Computed values

We ran HSEsol on the point defect Ca_{Nb} in C15 NbCo2 (1 in 8) and found that its DOS near EF (about ±0.4 eV) is 0.862 states/eV per atom. When the point defect V_{Si}[0] in LaZnSi (space group I41md) (30-atom cell) is calculated with r2SCAN+D3(BJ), the DOS near EF (about ±0.4 eV) is 0.598 states/eV per atom. We ran r2SCAN on the point defect Co_{Ni} (site 2 of 3) in Fe7PtNi6 (space group P4/mmm) (16.7% Co) and found that its DOS near EF (about ±0.4 eV) is 0.677 states/eV per atom, its spin polarization near EF is -58.80 %, its M_tot per cell is 25.31 μB and its maximum spin magnetic moment on a single atom is 2.952 μB. We ran r2SCAN+SOC on the point defect Ag_{i}[0] in SrAg2BiF8 (space group P-1) (36-atom cell) (remark: doubtful: the average over energy may be far from the value at the Fermi level itself, and can even change the other way) and found that its DOS near EF (about ±0.4 eV) is 0.527 states/eV per atom. When the point defect Mg_{Co} in Co2HfSi2 (space group I4/mmm) (1 in 10) is calculated with PBEsol, the DOS near EF (about ±0.4 eV) is 0.553 states/eV per atom. When the point defect W_{Nb} in 2H-niobium(IV) selenide (1 in 8) is calculated with rVV10, the DOS near EF (about ±0.4 eV) is 0.691 states/eV per atom. When the point defect Mg_{Cu} (next to 4 Al and 4 Cu) in β1-Cu3Al (1 in 24) is calculated with r2SCAN+rVV10, the DOS near EF (about ±0.4 eV) is 0.265 states/eV per atom. We ran TPSS on the point defect Al_{Rh} in L12 NbRh3 (16.7% Al) and found that its DOS near EF (about ±0.4 eV) is 0.666 states/eV per atom.